[PBEsol on HSE06 bands + SOC] chalcopyrite CuBS2, n-type conduction: conductivity effective mass along a at 300 K = 0.36 m0, conductivity effective mass along the c axis at 300 K = 0.64 m0
[PBEsol on HSE06 bands + SOC] rhombohedral InSe, holes in the valence band: conductivity effective mass along a at 300 K = 1.4 m0, conductivity effective mass along the c axis at 300 K = 0.13 m0
[PBEsol on HSE06 bands] Si2ON2 (Cmc21), electrons: conductivity effective mass along a at 300 K = 0.44 m0, m*_cond ∥ b at T = 300 K = 0.50 m0, conductivity effective mass along the c axis at 300 K = 0.47 m0
[PBEsol on HSE06 bands] delafossite CuInO2 (R-3m), electrons: conductivity effective mass along a at 300 K = 0.44 m0, conductivity effective mass along the c axis at 300 K = 0.53 m0